Computed values

Task: estimate the r²SCAN+rVV10 result for R3m InSe(0001)/P-3m1 CaMg2As2(0001).
Answer: ideal work of separation 0.327 J m-2, minimum distance across the interface d_min 2.84 Å and interface dipole Δ 0.199 eV

Task: estimate the r²SCAN+rVV10 result for F-43m CdSe(110)/R-3c LaAlO3(11-20).
Answer: ideal work of separation 0.744 J m-2, minimum distance across the interface d_min 2.22 Å and interface dipole Δ 0.461 eV

Q: What does r²SCAN+rVV10 with HSE06 band edges give for P4mm PbTiO3(100) with an I41/a BaWO4(001) overlayer?
A: The hole barrier from the film into the substrate is -2.30 eV and the electron barrier from the substrate into the film is 1.06 eV.

Q: What does r²SCAN+rVV10 with HSE06 band edges give for a SnSe2/WSeS van der Waals heterostructure (remark: this method failed a lab check: barrier for holes)?
A: The hole barrier from the bottom layer into the top layer is 0.597 eV.

Task: estimate the HSE06+SOC result for the junction between Ge and ZnMgS (Zn content 25%) on GaAs(110).
Answer: hole barrier from the first layer into the second layer 2.97 eV, calculated band gap Eg of the first layer 0.711 eV and calculated band gap Eg of the second layer 3.98 eV

Task: estimate the r²SCAN+rVV10 result for Pm-3m HoTl(110)/P63mc AlN(11-20) (remark: this method failed a lab check: work of separation).
Answer: ideal work of separation 1.68 J m-2

Q: What does r²SCAN+rVV10 with HSE06 band edges give for I4/mcm RbN3(001) on F-43m CdSe(100)?
A: The hole barrier from the film into the substrate is -0.678 eV and the electron barrier from the substrate into the film is 3.49 eV.

Task: estimate the r²SCAN+rVV10 with HSE06 band edges result for Fm-3m BaS(100) with a R-3m CdCl2(0001) overlayer.
Answer: hole barrier from the film into the substrate -3.87 eV and electron barrier from the substrate into the film -2.07 eV

Task: estimate the r²SCAN+rVV10 result for R-3m TlErS2(0001)/Fm-3m CaF2(111).
Answer: ideal work of separation 0.186 J m-2, minimum distance across the interface d_min 3.31 Å and interface dipole Δ 0.110 eV

Q: What does r2SCAN meta-GGA give for Ta7C3 in C2/m (partner: Zn(0001))?
A: The adhesion work on the Zn(0001) surface (r2SCAN meta-GGA) is 2.97 J m-2 and the Wad/W_coh with Zn(0001) (r2SCAN) is 3.81.

Task: estimate the r²SCAN+rVV10 result for Fm-3m TiN(100) on P63/mmc Dy(0001).
Answer: ideal work of separation 2.57 J m-2, minimum distance across the interface d_min 2.35 Å and contact potential difference -0.444 eV

Task: estimate the r²SCAN+rVV10 result for MoTeS on PtSSe.
Answer: interlayer binding energy 16.4 meV/Å^2, interlayer spacing 3.36 Å and interface dipole Δ 0.135 eV

Task: estimate the r²SCAN+rVV10 with HSE06 band edges result for F-43m ZnS(100) on Pnma Sr2Sn(001).
Answer: hole barrier from the film into the substrate -2.05 eV and electron barrier from the substrate into the film 0.827 eV

Task: estimate the r²SCAN+rVV10 result for α-In2Se3 monolayer (tetrahedral In down) on a NbSe2 electrode.
Answer: unrelaxed interfacial cleavage energy 0.252 J m-2, interfacial spacing 3.40 Å, WF of the contact 5.78 eV and vacuum-level shift ΔE_vac upon sheet adsorption 0.856 eV

Task: estimate the r²SCAN+rVV10 result for Fm-3m PbS(100) on R-3m CuGaO2(01-12).
Answer: ideal work of separation 0.687 J m-2, minimum distance across the interface d_min 2.63 Å and interface dipole Δ -0.717 eV

Q: What does r²SCAN+rVV10 with HSE06 band edges give for the Cmce CoGe2(111)/Fm-3m Na2Se(111) interface (remark: this method failed a lab check: a barrier's change between two metals on one substrate)?
A: The n-SBH is 1.18 eV and the p-SBH is 1.77 eV.